Cu2Rh4Sc2B in I4/mmm, no. 139, carbon-on-boron substitution (C_B), 1 in every 4 substituted; r2SCAN meta-GGA; density of states N(E) averaged over approximately E$_{F}$ ± 0.4 eV 0.272 states/eV per atom
BaBiLa in I4/mmm, no. 139, neutral $\mathrm{La_{i}}$ defect, 30 atoms/cell; HSE06 hybrid DFT; density of states N(E) averaged over approximately E$_{F}$ ± 0.4 eV 0.854 states/eV per atom
NiSi in Pmmn, Al substituting for Si, 25% Al; r2SCAN meta-GGA; density of states N(E) averaged over approximately E$_{F}$ ± 0.4 eV 0.205 states/eV per atom
CSiTi$_{3}$ in Pnma, no. 62; HISS; density of states N(E) averaged over approximately E$_{F}$ ± 0.4 eV 0.401 states/eV per atom